1. GaN, cadmium substituting for gallium paired with arsenic substituting for nitrogen: HSE06 (remark: As_N–Cd_Ga can rearrange into a lower defect) net spin moment at charge +1 0 μ_B, net spin moment at charge 0 1 μ_B, net spin moment at charge -1 0 μ_B
2. monoclinic ZrO2 in P21/c, Hf on Zr's site next to interstitial H: HSE06 net spin moment at charge +1 0 μ_B, net spin moment at charge -1 0 μ_B
3. HfO2 in Pca21, Y on Hf's site next to Zr on Hf's site: HSE06 net spin moment at charge +1 2 μ_B, net spin moment at charge 0 1 μ_B, net spin moment at charge -1 0 μ_B
4. α-quartz SiO2 in P3_221, lithium in an interstitial position paired with a silicon-site vacancy: HSE06 (remark: the atom fills the vacancy; v_Si–Li_i(-3) may not be converged) net spin moment at charge -3 0 μ_B